Relaxed structures from a DFT study of these cases:
- tetrakis(dimethylamido)hafnium adsorbed on a full inhibitor layer of butanethiol (bound by BuSH → C4H9S* + ½ H2; 5.3 per nm²) on W(110), with half a layer of O in threefold hollows (2×1)
- the reaction Hf(NMe2)4 → C8H23HfN4* + H* (by C-H scission, on the surface's metal atoms; Hf(NMe2)4 = tetrakis(dimethylamido)hafnium) at a full inhibitor layer of butanethiol (bound by BuSH → C4H9S* + ½ H2; 5.3 per nm²) on W(110), with half a layer of O in threefold hollows (2×1)
- the reaction [C4H9S]* + Hf(NMe2)4 → NMe2* + [C4H9S]Hf(NMe2)3 (Hf(NMe2)4 = tetrakis(dimethylamido)hafnium) at a full inhibitor layer of butanethiol (bound by BuSH → C4H9S* + ½ H2; 5.3 per nm²) on W(110), with half a layer of O in threefold hollows (2×1)
- the reaction Hf(NMe2)4 → Hf(NMe2)3* + NMe2* (Hf(NMe2)4 = tetrakis(dimethylamido)hafnium) at a full inhibitor layer of butanethiol (bound by BuSH → C4H9S* + ½ H2; 5.3 per nm²) on W(110), with half a layer of O in threefold hollows (2×1)
- tetrakis(dimethylamido)hafnium adsorbed on a full inhibitor layer of butanethiol (bound by BuSH → C4H9S* + ½ H2; 5.3 per nm²), less one molecule per cell, on W(110), with half a layer of O in threefold hollows (2×1)
- the reaction Hf(NMe2)4 → C8H23HfN4* + H* (by C-H scission, on the surface's metal atoms; Hf(NMe2)4 = tetrakis(dimethylamido)hafnium) at a full inhibitor layer of butanethiol (bound by BuSH → C4H9S* + ½ H2; 5.3 per nm²), less one molecule per cell, on W(110), with half a layer of O in threefold hollows (2×1)
- the reaction Hf(NMe2)4 → Hf(NMe2)3* + NMe2* (Hf(NMe2)4 = tetrakis(dimethylamido)hafnium) at a full inhibitor layer of butanethiol (bound by BuSH → C4H9S* + ½ H2; 5.3 per nm²), less one molecule per cell, on W(110), with half a layer of O in threefold hollows (2×1)
- the reaction [C4H9S]* + Hf(NMe2)4 → NMe2* + [C4H9S]Hf(NMe2)3 (Hf(NMe2)4 = tetrakis(dimethylamido)hafnium) at a full inhibitor layer of butanethiol (bound by BuSH → C4H9S* + ½ H2; 5.3 per nm²), less one molecule per cell, on W(110), with half a layer of O in threefold hollows (2×1)

They can include metastable forms and reference structures, such as a clean host or a free molecule. Learned potentials proposed many of the starting structures, and made any amorphous part.

A slab (C44H105HfN4O12S9W96), relaxed in r2SCAN+rVV10 with the first 48 atoms held:
271
Lattice="13.7798 0 0 -3.9889 12.308 0 0 0 35" pbc="T T F"
W 4.714 0.513 6
W 11.604 0.513 6
W 0.363 1.538 6
W 7.253 1.538 6
W 2.901 2.564 6
W 9.791 2.564 6
W 5.439 3.59 6
W 12.329 3.59 6
W 1.088 4.615 6
W 7.978 4.615 6
W 3.626 5.641 6
W 10.516 5.641 6
W -0.725 6.667 6
W 6.165 6.667 6
W 1.813 7.692 6
W 8.703 7.692 6
W -2.538 8.718 6
W 4.351 8.718 6
W 0 9.744 6
W 6.89 9.744 6
W 2.538 10.77 6
W 9.428 10.77 6
W -1.813 11.795 6
W 5.077 11.795 6
W 0 0 8.235
W 6.89 0 8.235
W 2.538 1.026 8.235
W 9.428 1.026 8.235
W 5.077 2.051 8.235
W 11.967 2.051 8.235
W 0.725 3.077 8.235
W 7.615 3.077 8.235
W 3.264 4.103 8.235
W 10.154 4.103 8.235
W -1.088 5.128 8.235
W 5.802 5.128 8.235
W 1.45 6.154 8.235
W 8.34 6.154 8.235
W 3.989 7.18 8.235
W 10.879 7.18 8.235
W -0.363 8.205 8.235
W 6.527 8.205 8.235
W 2.176 9.231 8.235
W 9.066 9.231 8.235
W -2.176 10.257 8.235
W 4.714 10.257 8.235
W 0.363 11.282 8.235
W 7.253 11.282 8.235
W 11.591 0.529 10.446
W 1.075 4.632 10.446
W 4.339 8.734 10.447
W 4.718 0.52 10.478
W 0.342 1.564 10.462
W 7.233 1.551 10.513
W 2.905 2.572 10.454
W 9.793 2.564 10.465
W 5.429 3.597 10.501
W 12.317 3.597 10.473
W 7.982 4.622 10.479
W 3.607 5.666 10.462
W 10.497 5.654 10.512
W -0.723 6.667 10.464
W 6.168 6.674 10.455
W 1.801 7.699 10.473
W 8.691 7.699 10.502
W -2.535 8.726 10.477
W -0.02 9.756 10.513
W 6.869 9.767 10.464
W 2.541 10.769 10.465
W 9.431 10.777 10.453
W -1.825 11.803 10.5
W 5.064 11.801 10.474
W 2.488 0.939 12.633
W 0.731 3.03 12.625
W 5.753 5.04 12.636
W 3.996 7.131 12.626
W 9.015 9.145 12.635
W 7.257 11.234 12.626
W 6.841 0.05 12.678
W 13.624 0.021 12.69
W 11.89 2.063 12.735
W 7.633 3.061 12.72
W 3.109 4.122 12.691
W 10.105 4.153 12.677
W 1.374 6.166 12.733
W 10.897 7.165 12.718
W 6.373 8.22 12.699
W -0.413 8.256 12.676
W 4.637 10.265 12.737
W 0.38 11.267 12.718
W 9.491 1.021 12.754
W -1.024 5.124 12.754
W 2.239 9.226 12.755
W 4.894 2.082 12.854
W 8.158 6.184 12.857
W -2.36 10.291 12.851
O 0.928 1.413 13.829
O 4.194 5.515 13.833
O 7.455 9.617 13.833
O 7.86 1.345 13.875
O -0.801 3.367 13.865
O 6.042 3.445 13.883
O 11.124 5.449 13.874
O 2.461 7.468 13.863
O 9.306 7.549 13.88
O 0.606 9.551 13.873
O 5.722 11.571 13.864
O -1.213 11.652 13.88
S -1.877 8.585 14.549
S 5.377 0.373 14.551
S 8.647 4.471 14.555
S 3.36 2.825 14.75
S 9.885 11.036 14.747
S 10.618 1.886 14.826
S 0.099 5.998 14.823
S 6.635 6.925 14.767
S 3.362 10.087 14.831
H 1.028 3.824 15.385
H 4.257 7.893 15.383
H 7.5 11.992 15.372
H 0.898 0.684 15.893
H 5.355 3.567 15.905
H 4.104 4.79 15.914
H 8.651 7.632 15.907
H 7.43 8.882 15.908
H -1.893 11.719 15.913
C 11.188 0.552 15.953
C 0.697 4.685 15.962
C 3.94 8.757 15.963
H 7.204 0.329 16.096
C 4.29 3.727 16.073
H 10.479 4.391 16.098
C 7.592 7.817 16.081
H -0.039 8.495 16.078
C -2.951 11.925 16.069
C 6.167 0.645 16.197
C 9.449 4.727 16.2
C -1.067 8.837 16.187
H 12.079 0.948 16.448
H 6.138 1.725 16.357
H -1.244 3.91 16.364
H 9.44 5.807 16.361
H 2.015 7.943 16.387
H -1.068 9.915 16.355
H 5.224 12.177 16.364
H 1.572 5.112 16.462
H 4.823 9.167 16.46
C 10.098 0.163 16.938
C -0.385 4.266 16.943
H -1.875 7.012 16.949
H 8.705 2.899 17.027
C 2.86 8.351 16.953
H 1.471 11.11 17.016
H 4.353 0.145 17.237
H 0.516 2.345 17.25
H 7.62 4.263 17.227
C -1.836 8.068 17.241
H 6.875 10.488 17.164
C 8.676 3.97 17.26
H 10.907 8.419 17.274
C 1.424 12.178 17.257
C 3.835 3.254 17.439
H 3.809 6.473 17.351
H 10.178 10.395 17.442
C -3.432 11.478 17.436
H 3.803 2.159 17.474
H -0.725 5.123 17.538
H 7.141 6.283 17.532
C 7.146 7.376 17.462
H 2.491 9.223 17.507
H 9.813 1.019 17.564
H 2.812 3.588 17.627
H 6.115 7.693 17.641
H 9.379 11.932 17.662
C 6.547 11.304 17.817
C 0.094 3.148 17.866
C 3.381 7.3 17.93
H 11.918 2.26 18.162
H 4.569 10.496 18.2
H -1.476 11.347 18.297
H 5.76 3.373 18.372
H 1.49 6.313 18.35
H 9.076 7.597 18.372
H 7.427 11.593 18.404
H 0.915 3.513 18.494
C 4.75 3.758 18.549
H 4.831 4.85 18.499
H 4.209 7.724 18.509
H -0.152 7.854 18.545
H 8.085 9.035 18.475
C -2.436 11.817 18.539
C 5.994 0.123 18.645
H 1.743 0.591 18.558
C 8.052 7.942 18.553
C -1.188 8.198 18.614
H 3.068 12.174 18.638
H 10.282 3.887 18.686
C 9.241 4.223 18.655
C 12.772 2.595 18.756
H 9.264 5.302 18.845
C 5.457 10.809 18.756
H 5.943 1.194 18.869
C 2.326 6.769 18.889
H -1.14 9.254 18.903
H 5.799 9.957 19.349
H 13.119 1.744 19.35
H -2.012 6.352 19.387
H 12.411 3.35 19.459
H 1.92 7.57 19.513
H 1.319 10.569 19.524
H 5.15 11.592 19.454
H 8.405 2.444 19.579
H 2.743 6.01 19.556
C 8.435 3.526 19.743
C -1.926 7.402 19.68
C 1.288 11.642 19.733
H 7.403 3.886 19.754
H 10.841 7.783 19.831
H -3.259 10.301 19.848
H 0.236 11.933 19.798
C 4.263 3.334 19.927
C -2.925 11.342 19.9
H 4.183 2.245 19.997
C 7.611 7.535 19.952
H 10.793 0.841 20.074
H 3.269 3.745 20.128
H 7.611 6.447 20.063
H 6.596 7.883 20.161
H -3.771 11.943 20.244
H -0.062 4.984 20.407
H -1.409 7.438 20.641
H 4.931 3.673 20.721
H 8.858 3.703 20.733
H 8.269 7.949 20.719
H -2.147 11.402 20.662
H 1.741 11.808 20.713
H 7.97 11.126 20.932
C 10.754 1.183 21.119
H 10.725 2.275 21.094
H 1.568 1.89 21.193
H 11.259 4.817 21.16
H 1.155 4.214 21.436
C 0.197 4.738 21.45
H 9.799 0.831 21.543
H 2.674 0.717 21.905
N 11.89 0.712 21.884
C 7.938 11.574 21.937
H 0.351 5.696 21.972
C 2.097 1.628 22.12
N -0.821 3.938 22.092
C 11.691 4.637 22.158
H 2.821 2.431 22.324
H 7.044 11.168 22.437
H 8.819 11.229 22.483
H 11.792 5.618 22.648
H 10.959 4.061 22.736
Hf 13.041 2.059 22.902
N 1.171 1.437 23.217
H 2.337 0.024 24.271
C 1.84 0.994 24.419
H 10.739 0.606 24.562
H 2.616 1.707 24.74
N 12.145 2.145 24.718
H 1.123 0.886 25.234
H -0.376 3.77 25.173
C 11.057 1.373 25.27
H 10.186 2.005 25.501
C 12.587 3.191 25.619
H 11.777 3.897 25.859
H 11.348 0.874 26.206
H -0.822 2.78 26.57

A slab (C44H105HfN4O12S9W96), relaxed in r2SCAN+rVV10 with the first 48 atoms held:
271
Lattice="13.7798 0 0 -3.9889 12.308 0 0 0 35" pbc="T T F"
W 4.714 0.513 6
W 11.604 0.513 6
W 0.363 1.538 6
W 7.253 1.538 6
W 2.901 2.564 6
W 9.791 2.564 6
W 5.439 3.59 6
W 12.329 3.59 6
W 1.088 4.615 6
W 7.978 4.615 6
W 3.626 5.641 6
W 10.516 5.641 6
W -0.725 6.667 6
W 6.165 6.667 6
W 1.813 7.692 6
W 8.703 7.692 6
W -2.538 8.718 6
W 4.351 8.718 6
W 0 9.744 6
W 6.89 9.744 6
W 2.538 10.77 6
W 9.428 10.77 6
W -1.813 11.795 6
W 5.077 11.795 6
W 0 0 8.235
W 6.89 0 8.235
W 2.538 1.026 8.235
W 9.428 1.026 8.235
W 5.077 2.051 8.235
W 11.967 2.051 8.235
W 0.725 3.077 8.235
W 7.615 3.077 8.235
W 3.264 4.103 8.235
W 10.154 4.103 8.235
W -1.088 5.128 8.235
W 5.802 5.128 8.235
W 1.45 6.154 8.235
W 8.34 6.154 8.235
W 3.989 7.18 8.235
W 10.879 7.18 8.235
W -0.363 8.205 8.235
W 6.527 8.205 8.235
W 2.176 9.231 8.235
W 9.066 9.231 8.235
W -2.176 10.257 8.235
W 4.714 10.257 8.235
W 0.363 11.282 8.235
W 7.253 11.282 8.235
W 11.591 0.53 10.447
W 1.074 4.633 10.446
W 4.338 8.735 10.446
W 4.717 0.52 10.478
W 0.341 1.563 10.463
W 7.232 1.551 10.513
W 2.903 2.572 10.454
W 9.793 2.564 10.465
W 5.428 3.597 10.501
W 12.316 3.597 10.473
W 7.981 4.622 10.478
W 3.605 5.666 10.462
W 10.496 5.653 10.513
W -0.724 6.667 10.465
W 6.167 6.675 10.454
W 1.8 7.699 10.473
W 8.691 7.699 10.501
W -2.536 8.726 10.479
W -0.021 9.756 10.513
W 6.869 9.769 10.463
W 2.54 10.769 10.465
W 9.43 10.777 10.454
W -1.825 11.803 10.5
W 5.064 11.802 10.473
W 2.485 0.939 12.632
W 0.729 3.031 12.626
W 5.749 5.041 12.635
W 3.993 7.133 12.626
W 9.012 9.145 12.635
W 7.256 11.233 12.627
W 13.623 0.018 12.695
W 6.838 0.051 12.678
W 11.889 2.063 12.734
W 7.632 3.063 12.721
W 3.106 4.122 12.691
W 10.103 4.153 12.677
W 1.371 6.167 12.735
W 10.893 7.165 12.72
W 6.37 8.225 12.693
W -0.413 8.256 12.677
W 4.636 10.267 12.735
W 0.377 11.267 12.717
W 9.49 1.021 12.754
W -1.027 5.125 12.755
W 2.236 9.228 12.755
W 4.89 2.085 12.854
W 8.156 6.184 12.853
W -2.364 10.291 12.855
O 0.927 1.414 13.829
O 4.187 5.514 13.83
O 7.455 9.616 13.836
O 7.858 1.345 13.874
O -0.804 3.368 13.865
O 6.038 3.445 13.882
O 11.12 5.449 13.875
O 2.459 7.47 13.865
O 9.3 7.549 13.882
O 0.604 9.553 13.874
O 5.721 11.572 13.864
O -1.213 11.652 13.881
S -1.879 8.582 14.545
S 5.374 0.378 14.55
S 8.64 4.473 14.552
S 6.618 6.915 14.745
S 10.618 1.885 14.824
S 3.36 2.829 14.753
S 0.092 6 14.825
S 3.359 10.101 14.824
S 9.891 11.04 14.763
H 1.027 3.83 15.393
H 4.259 7.914 15.399
H 7.508 11.993 15.368
H 0.909 0.699 15.885
H 5.352 3.599 15.899
H 4.08 4.799 15.92
H 8.623 7.606 15.914
H 7.397 8.853 15.929
H -1.882 11.736 15.919
C 11.197 0.553 15.95
C 0.684 4.688 15.968
C 3.933 8.781 15.97
H 7.208 0.355 16.088
C 4.286 3.739 16.074
H 10.468 4.396 16.098
C 7.561 7.785 16.079
H -0.067 8.485 16.105
C -2.94 11.943 16.074
C 6.168 0.662 16.191
C 9.429 4.702 16.206
C -1.092 8.841 16.192
H 6.131 1.742 16.347
H -1.083 9.922 16.345
H 12.089 0.954 16.439
H -1.243 3.868 16.364
H 9.392 5.776 16.4
H 1.991 7.998 16.366
H 5.236 12.177 16.379
H 1.552 5.119 16.477
H 4.807 9.199 16.477
C 10.115 0.165 16.944
C -0.399 4.259 16.944
C 2.836 8.386 16.945
H 8.703 2.835 16.952
H -1.901 7.035 17.001
H 1.49 11.125 17.019
H 4.362 0.15 17.239
C 8.675 3.892 17.24
H 7.618 4.182 17.241
C -1.887 8.103 17.248
H 10.849 8.437 17.23
H 6.872 10.48 17.184
H 0.561 2.376 17.292
H 3.726 6.48 17.342
C 1.436 12.193 17.257
C 3.844 3.254 17.44
C 7.09 7.302 17.438
H 3.868 2.16 17.484
H -0.769 5.118 17.52
H 7.069 6.207 17.465
H 2.478 9.261 17.5
H 10.244 10.434 17.5
C -3.416 11.523 17.452
H 9.836 1.024 17.569
H 2.803 3.538 17.614
H 6.06 7.625 17.611
H 9.374 11.942 17.65
C 6.569 11.312 17.829
C 0.113 3.178 17.892
C 3.32 7.318 17.921
H 11.995 2.176 18.232
H 1.389 6.404 18.316
H 4.594 10.528 18.278
H -1.469 11.514 18.347
H 5.748 3.474 18.405
H 9.004 7.446 18.393
H 7.466 11.599 18.39
H 1.686 0.736 18.513
H 0.924 3.587 18.506
H 4.751 4.908 18.493
H 4.156 7.714 18.509
H 8.042 8.903 18.53
C -2.45 11.957 18.55
C 6.01 0.148 18.64
C 4.719 3.815 18.558
H 10.326 3.787 18.605
C 9.27 4.073 18.633
C 7.984 7.808 18.565
H -0.26 7.948 18.634
C -1.292 8.309 18.637
H 3.089 12.218 18.623
C 12.823 2.603 18.805
C 5.496 10.854 18.805
H 5.943 1.218 18.864
H 9.249 5.136 18.901
C 2.239 6.818 18.868
H -1.239 9.38 18.858
H -0.553 1.815 19.446
H 8.558 2.191 19.447
H 5.845 10.02 19.419
H 12.411 3.37 19.465
H 2.619 6.035 19.529
H 11.603 6.529 19.498
H 1.861 7.628 19.498
H 1.374 10.581 19.52
H 5.209 11.663 19.482
C 8.54 3.257 19.692
C -2.085 7.596 19.721
C 1.329 11.653 19.734
H 7.493 3.558 19.768
H 10.683 8.002 19.803
H 0.274 11.927 19.814
C 4.225 3.39 19.933
C 7.498 7.355 19.935
C -2.937 11.538 19.93
H 4.204 2.3 20.025
H 7.451 6.264 19.992
H -3.164 10.468 19.952
H 3.206 3.747 20.104
H 6.493 7.734 20.14
H -3.848 12.075 20.206
H -0.111 5.085 20.319
H 11.422 0.224 20.474
H 8.993 3.381 20.678
H 4.855 3.782 20.734
H -1.608 7.692 20.698
H 8.155 7.704 20.736
H -2.194 11.736 20.705
H 1.792 11.82 20.708
H 11.203 4.68 20.917
H 10.96 1.847 20.995
C 11.158 0.833 21.353
C 0.101 4.983 21.396
H 1.536 1.899 21.515
H 1.106 4.566 21.499
H 10.216 0.425 21.754
H 0.117 6.002 21.813
C 11.563 4.658 21.957
H 8.803 11.128 21.989
N -0.866 4.145 22.063
N 12.21 0.829 22.344
C 2.116 1.851 22.448
H 2.919 2.598 22.369
H 11.479 5.683 22.352
H 2.593 0.858 22.478
H 10.865 4.034 22.53
C 8.506 11.796 22.812
Hf -0.681 2.464 23.196
H 7.63 11.339 23.298
H 9.325 11.805 23.539
N 1.271 2.085 23.601
C 2.008 2.008 24.84
H 2.83 2.739 24.868
H 2.458 1.014 24.986
N 12.18 2.782 24.98
H -1.039 4.808 24.993
H 11.417 0.847 25.258
C 12.174 4.093 25.597
C 11.413 1.824 25.746
H 1.348 2.208 25.685
H 11.152 4.487 25.71
H 10.364 2.138 25.857
H -1.153 4.072 26.599
H 11.821 1.698 26.76

A slab (C40H96HfN4O12S8W96), relaxed in r2SCAN+rVV10 with the first 48 atoms held:
257
Lattice="13.7798 0 0 -3.9889 12.308 0 0 0 32.5" pbc="T T F"
W 4.714 0.513 6
W 11.604 0.513 6
W 0.363 1.538 6
W 7.253 1.538 6
W 2.901 2.564 6
W 9.791 2.564 6
W 5.439 3.59 6
W 12.329 3.59 6
W 1.088 4.615 6
W 7.978 4.615 6
W 3.626 5.641 6
W 10.516 5.641 6
W -0.725 6.667 6
W 6.165 6.667 6
W 1.813 7.692 6
W 8.703 7.692 6
W -2.538 8.718 6
W 4.351 8.718 6
W 0 9.744 6
W 6.89 9.744 6
W 2.538 10.77 6
W 9.428 10.77 6
W -1.813 11.795 6
W 5.077 11.795 6
W 0 0 8.235
W 6.89 0 8.235
W 2.538 1.026 8.235
W 9.428 1.026 8.235
W 5.077 2.051 8.235
W 11.967 2.051 8.235
W 0.725 3.077 8.235
W 7.615 3.077 8.235
W 3.264 4.103 8.235
W 10.154 4.103 8.235
W -1.088 5.128 8.235
W 5.802 5.128 8.235
W 1.45 6.154 8.235
W 8.34 6.154 8.235
W 3.989 7.18 8.235
W 10.879 7.18 8.235
W -0.363 8.205 8.235
W 6.527 8.205 8.235
W 2.176 9.231 8.235
W 9.066 9.231 8.235
W -2.176 10.257 8.235
W 4.714 10.257 8.235
W 0.363 11.282 8.235
W 7.253 11.282 8.235
W 11.59 0.53 10.45
W 1.072 4.626 10.445
W -2.547 8.722 10.443
W 4.719 0.518 10.48
W 7.233 1.548 10.514
W 0.342 1.558 10.471
W 2.905 2.571 10.458
W 9.791 2.563 10.473
W 5.431 3.599 10.506
W 12.317 3.592 10.469
W 7.981 4.62 10.484
W 3.611 5.667 10.461
W 10.496 5.655 10.507
W -0.729 6.668 10.452
W 6.173 6.676 10.459
W 1.802 7.694 10.481
W 8.686 7.701 10.507
W 4.334 8.736 10.453
W -0.013 9.74 10.499
W 6.873 9.77 10.469
W 2.534 10.765 10.476
W 9.421 10.778 10.45
W -1.822 11.8 10.496
W 5.062 11.801 10.478
W 2.488 0.962 12.641
W 0.728 3.038 12.645
W 5.754 5.049 12.645
W 4.001 7.148 12.632
W 7.252 11.232 12.632
W 13.615 0.011 12.689
W 6.846 0.058 12.684
W 11.907 2.069 12.736
W 7.632 3.069 12.738
W 3.1 4.14 12.687
W 10.116 4.156 12.683
W -1.043 5.137 12.731
W 1.379 6.179 12.701
W 10.894 7.165 12.674
W 6.394 8.231 12.704
W -0.497 8.275 12.656
W 9.056 9.164 12.677
W -2.268 10.27 12.71
W 4.621 10.261 12.742
W 0.392 11.282 12.732
W 9.497 1.019 12.761
W 2.204 9.218 12.772
W 4.9 2.087 12.854
W 8.158 6.177 12.873
O 0.919 1.377 13.844
O 4.193 5.522 13.83
O 7.437 9.612 13.839
O -1.24 11.618 13.836
O 7.869 1.344 13.889
O -0.786 3.402 13.881
O 6.028 3.453 13.894
O 11.112 5.493 13.862
O 2.455 7.456 13.862
O 9.381 7.561 13.914
O 0.491 9.525 13.878
O 5.721 11.565 13.87
S 5.367 0.38 14.547
S 8.648 4.457 14.544
S 10.009 10.759 14.588
S 3.325 2.831 14.742
S -0.025 6.242 14.688
S 10.652 1.883 14.824
S 6.629 6.916 14.751
S 3.335 10.1 14.824
H 7.663 12.032 15.328
H 1.166 4.269 15.428
H 4.123 7.88 15.446
H -2.377 12.271 15.836
C 11.355 0.587 15.924
H 5.305 3.542 15.939
H 4.068 4.783 15.924
H 11.023 8.435 15.93
H -1.038 10.174 15.885
C 0.645 5.068 15.956
H 8.61 7.614 15.961
C 3.878 8.789 15.993
H 7.348 8.834 16.006
H 7.168 0.258 16.121
C 4.24 3.717 16.086
C 7.543 7.765 16.119
C -2.846 11.322 16.096
C 6.133 0.587 16.215
H -1.187 4.003 16.159
H 10.378 4.311 16.195
C 9.334 4.614 16.252
H 12.262 1.027 16.354
H 6.114 1.662 16.408
H 1.377 5.641 16.531
H 9.279 5.68 16.485
H 1.854 8.294 16.475
H 4.795 9.166 16.457
H 5.506 12.017 16.488
C -1.865 10.282 16.595
C -0.48 4.523 16.813
H -3.648 11.492 16.819
H 8.603 2.712 16.902
C -2.496 8.923 16.877
H 1.315 11.051 16.908
C 10.353 0.176 16.986
C 2.782 8.526 17.013
H 7.461 4.025 17.132
H -0.664 7.805 17.102
C 8.522 3.761 17.209
C 1.354 12.097 17.23
H 4.304 0.137 17.251
H -1.02 5.348 17.287
H 3.36 6.489 17.347
H 0.526 2.716 17.41
C 3.745 3.247 17.439
H 7.076 6.124 17.441
C 7.053 7.22 17.45
H 10.341 9.065 17.418
H 7.461 10.694 17.436
H 9.976 1.056 17.521
H 3.798 2.153 17.502
H -1.432 10.674 17.525
H 2.69 3.506 17.561
H 6.002 7.491 17.59
H 2.591 9.43 17.601
C -1.568 8.024 17.676
C 0.016 3.562 17.888
H -2.048 7.074 17.922
C 3.138 7.377 17.951
C 6.981 11.512 17.987
H 11.914 2.527 18.149
H 5.615 3.604 18.421
H 5.203 10.349 18.437
H 0.762 4.064 18.517
H 4.497 4.942 18.542
H 1.101 6.815 18.464
H 8.905 7.375 18.542
H 4.064 7.617 18.487
H 7.78 12.022 18.541
H 0.545 0.601 18.61
C 4.56 3.849 18.579
C 9.009 3.935 18.645
C 7.871 7.731 18.632
H -1.263 8.498 18.614
H 7.928 8.823 18.594
H 3.001 11.825 18.58
C 1.969 12.193 18.621
H 10.082 3.732 18.676
C 12.65 3.066 18.754
H 6.023 0.939 18.92
H 8.89 4.983 18.94
C 2.042 7.065 18.961
H 9.62 10.515 19.003
C 5.956 10.947 18.962
H 2.15 0.154 19.206
H 12.135 3.911 19.219
H 8.411 1.979 19.366
H 1.089 10.357 19.368
C 1.148 0.484 19.523
H 5.428 11.75 19.485
H 12.98 2.403 19.555
C 8.295 3.032 19.641
H 2.318 6.223 19.601
H 1.85 7.925 19.608
H -2.555 10.131 19.634
H 7.225 3.245 19.682
H 6.421 10.31 19.719
C 1.177 11.408 19.658
H 0.162 11.802 19.758
C 4.109 3.344 19.942
C 10.24 10.533 19.911
H 1.264 1.48 19.967
H 4.202 2.255 20.004
H 7.221 6.204 20.034
C 7.279 7.294 19.966
H 3.06 3.592 20.126
H 6.264 7.682 20.084
H 10.882 1.757 20.433
N -3.437 11.865 20.461
H 8.697 3.159 20.648
H 9.787 9.852 20.636
H 1.647 11.448 20.643
H 4.701 3.776 20.752
H 7.873 7.651 20.811
H 11.214 0.122 21.008
C 11.07 1.159 21.337
H 11.943 3.675 21.642
H 3.038 0.911 21.803
H 10.153 1.184 21.946
N 12.227 1.626 22.074
Hf 13.694 0.227 22.274
C 12.091 2.998 22.497
C 2.895 1.205 22.845
H 3.202 2.257 22.943
H -0.793 3.324 23.03
N 1.52 1.009 23.241
H 11.228 3.134 23.167
H 7.331 9.571 23.159
H 6.899 11.29 23.171
H 9.737 8.944 23.333
N 8.961 10.913 23.254
H 3.586 0.608 23.46
H -2.846 10.234 23.543
C 7.598 10.555 23.573
C 9.903 9.941 23.772
C 1.285 1.373 24.624
H 7.435 10.5 24.66
H 1.487 2.438 24.81
H 0.239 1.189 24.901
H 9.825 9.832 24.864
H 1.912 0.791 25.316
